Simulation summary

- α-cristobalite SiO2(101) with 4.9 single silanols per nm², reaction O-Y(MeCp)2* + H2O → O-Y(MeCp)(OH)* + MeCpH (co-reactant's ligand exchange; following O-H* + Y(MeCp)3 → O-Y(MeCp)2* + MeCpH; the grafted Y is bonded to one O and one OH of the surface), 1.63 nm² cell: r2SCAN+rVV10 (remark: not checked against measurements) reaction energy after byproduct desorption, relative to the separated reactants 0.81 eV, energy of the separated products relative to the separated reactants for the best site identified -0.03 eV, relative energy of the adsorbed product state before desorption (separated reactants = 0) -0.48 eV, gaseous product desorption energy 1.29 eV
- a-In-Zn-O (cation ratio In:Zn = 2:1), O atom (of those within 4 Å) whose 1s level changes most at an O vacancy holding one H (charge -1; with two electrons trapped on metals): HSE06 on r2SCAN geometries (remark: such values missed their lab check; a learned potential made the glass; most sites may ionize in a larger cell; some sites aren't minima in HSE06; some sites include a lasting rearrangement of the glass; most sites are probably less stable than at charge +1) ¹⁷O NMR quadrupolar coupling magnitude abs(C_Q), averaged over 22 sites 3.46 MHz, 22-site minimum of the magnitude of C_Q = eQV_zz/h for O-17 1.26 MHz, max abs(C_Q) of ¹⁷O over 22 sites 5.59 MHz, site-to-site variation in the absolute ¹⁷O quadrupole coupling constant C_Q (1σ, 22 sites) 1.34 MHz, 4-site mean of the magnitude of C_Q = eQV_zz/h for O-17 bound to 2 In and 1 Zn 4.45 MHz, size of the quadrupole coupling C_Q of ¹⁷O, mean over the 6 sites where it's bonded to 3 In 4.58 MHz
- zinc monoxide, defect pair of a Cu atom occupying a Zn lattice site and a Na atom occupying a Zn lattice site, charge 0, spin 1, about Cs symmetry, nucleus: O with 1 Cu at 1.84 Å, 2 Zn at 1.97 Å and 1 Na at 2.25 Å, 1.84 Å from the atom with the most spin: r2SCAN on HSE06 geometries (remark: in a test radical the isotropic part was over 25% off the all-electron value) a_iso(¹⁷O) -25.5 MHz, axial component of the ¹⁷O hyperfine tensor, (A∥ − A_iso)/2 -16.7 MHz
- SiO₂ layer on Si₀.₅Ge₀.₅(001) strained to match silicon in-plane, Si dangling bond (backed by two Si and one Ge, a model of the Pb1 centre) near the interface, 1.0 Å into the Si0.5Ge0.5 from interface 1, total charge 0, reaction: Si• + H2O → Si-OH + H: HISS (remark: one path at one site in one model; the bonds that change differ from those named; the released atom ends up bonded, not free; an end point may not be fully relaxed; the products have a lower arrangement; the end differs between HSE06 and r2SCAN; not checked against measurements) energy change from the isolated neutral dangling bond and gaseous H₂O to the final state 0.36 eV
- amorphous InGaZnO4 with 6.9 OH per nm², surface O atom (bonded to H and In, and to Sn of the adsorbate; donating an H bond to O; 0.2 Å above the adsorbate-free surface's top heavy atom) beside the adsorbed product of the step O-Sn(OMe)3* + H2O → O-Sn(OH)(OMe)2* + MeOH (earlier: Sn(OMe)4 monomer binds at O-H and loses OMe as MeOH), coverage 0.86 per nm²: r2SCAN+rVV10 (remark: one small patch, and a learned potential made the glass; the surface is metastable, as it has a lower form; the product may have lower forms) oxygen–hydrogen bond length 1.00 Å, oxygen–indium bond length 2.24 Å, O(surface)-Sn(adsorbate) bond distance 2.05 Å, H···O distance of the donated hydrogen bond 1.66 Å
- monoclinic HfO2 [P21/c], S on O's site next to Sc on Hf's site, charge -1, on the O site with 3 Hf at 2.04 to 2.14 Å, atom: Hf with 6 O at 2.10 to 2.20 Å and 1 S at 2.37 Å, 2.4 Å from the defect: DFT (r2SCAN) ground-state partial charge on hafnium from Bader analysis 2.54 e, defect-induced change in the Bader charge on hafnium -0.11 e
- Ge at the Rh/β-Si₃N₄ coincidence phase boundary, (111) plane of Rh against (0001) plane of β-Si₃N₄, substituting for Rh 0.8 Å from the interface plane, one solute atom per 1.56 nm², matched at 25:3 surface cells, rotated by 30°, Si3N4 strained by 2% and 2%: DFT (r2SCAN) (remark: not checked against measurements; an idealized interface, with no sites tried inside the Si3N4) segregation energy from substitutional solution in bulk rhodium (negative when the solute is bound) -0.10 eV
- H-covered GaN(0001)-2×2 with N adatoms, neutral Sb atom on N's site, 1.05 nm² cell: HSE06-D3(BJ)//r2SCAN+rVV10 (remark: r2SCAN+rVV10 missed its lab check; includes a rearrangement of the surface) energy change on moving the atom from the sixth atomic layer into an adatom's place, negative if favourable -5.50 eV, segregation energy from the sixth atomic layer to the second atomic layer, negative if favourable -6.28 eV, E(layer 4) − E(layer 6) -0.55 eV
- TiSi [Pnma], Cu migration by the vacancy mechanism, on Ti's site, paired with a vacancy of Ti, axes b < c < a: optB86b-vdW on r2SCAN geometries (remark: the same calculation in r2SCAN missed its lab check) extrinsic diffusion activation energy (fixed vacancy concentration) 2.79 eV
- HCOOH(a) → HCO(a) + OH(a) on Mo(110) precovered with 2.9 × 10¹⁴ (CH₃)₃CN/cm², 1.75 nm² cell: RPBE//rev-vdW-DF2 activation energy of the reverse reaction from the separately adsorbed products 1.80 eV
- polar orthorhombic (Pca21) HfO2 with Y on 6.25% of the cation sites and Mo on 3.12% of the cation sites, stress-free, one quasi-random Hf29Y2MoO64 cell: r2SCAN+rVV10 crystal density 10.062 g/cm^3, effective polar optical phonon frequency 301 1/cm
- an extra Co atom in amorphous ZrSiO4, charge 0, mean over cells' lowest sites: DFT (r2SCAN) (remark: this method missed its lab check; a learned potential made the glass; charge or spin leaves the guest in some cells) shortest Co–X distance (X = any atom) 1.89 Å
- Si-O cleavage by aqueous H₂PO₄⁻ etchant in a Si(OH)₃-OB(OH)₂ cluster model of BSG (borosilicate glass), 3 further explicit waters, etchant at 1 mol/L, associative path: r2SCAN-D4/SMD//B3LYP-D4 (remark: this method missed its lab check; the change with temperature is unreliable) log10 of the Eyring rate constant per bond (s⁻¹) at 80 °C and 1 M etchant 4.9, log10 of the Eyring rate constant per bond (s⁻¹) at 160 °C and 1 M etchant 4.4
- HCl-induced splitting of ScF₂(H₂O)-NHSc(OH)₂(H₂O) (ScN model cluster) at its Sc–N bond under aqueous conditions, 3 further explicit waters, etchant at 1 mol/L, its parts already together, a path on which the metal first binds the new group: ωB97M-V/C-PCM//B3LYP-D4 (remark: this method missed its lab check; the change with temperature is unreliable; the metal has fewer neighbors than in many solids, so may react far more easily than its film; the metal may hold too few waters; ωB97M-V's barriers on metals are below measured ones; forms with a further bridge, which can be much lower, were left out) log10(k_Eyring/s⁻¹) per bond at 80 °C with 1 mol/L pre-associated etchant 3.4
- encounter complex for gas-phase conversion of AlHCl₂ and BH₃ into AlH₂Cl and BH₂Cl by ligand exchange, singlet: ωB97M-V//ωB97X-D3(BJ) (remark: not checked against measurements) enthalpy relative to the separated reactants at 298 K -145.7 kJ mol⁻¹
- β-ZrF4(100) with one added ZrF4 unit, reaction Zr* + 4 F* + NMe3(g) → ZrF4(NMe3)(g) at the added Zr atom (originally bonded to 6 F), 1.54 nm² cell: RPBE//r2SCAN+rVV10 (remark: not checked against measurements) overall reaction energy, normalized per atom removed -0.78 eV